DFT results

When an Ag substitutional on Hf (Ag_Hf) in monoclinic HfO2 (space group P2_1/c) (lowest-energy structure taken separately for each charge) is calculated with HSE06 hybrid DFT (remark: the supercell may bias an open shell's anisotropy; not checked against measurements), the lowest principal value of the elastic dipole (positive if it expands the crystal) (charge -2, Fermi level at the valence band top) is 3.6 eV, the middle principal value of the elastic dipole (positive if it expands the crystal) (charge -2, Fermi level at the valence band top) is 10.7 eV and the highest principal value of the elastic dipole (positive if it expands the crystal) (charge -2, Fermi level at the valence band top) is 16.7 eV. When a native C interstitial (C_i) in 4H-SiC (lowest-energy structure taken separately for each charge) is calculated with r2SCAN meta-GGA (remark: not checked against measurements), the lowest principal value of the elastic dipole (positive if it expands the crystal) (charge +2, Fermi level at the valence band top) is 8.5 eV, the middle principal value of the elastic dipole (positive if it expands the crystal) (charge +2, Fermi level at the valence band top) is 15.8 eV and the highest principal value of the elastic dipole (positive if it expands the crystal) (charge +2, Fermi level at the valence band top) is 24.3 eV.